Simulation summary

MgAl₂SnO₆ [R3, rhombohedral], +1% biaxial strain in the (0001) plane; HSE06; calculated energy gap 5.00 eV
Co₂Al₂SnSi [Imma, orthorhombic]; GAM; mean atomic volume 14.5 Å3/atom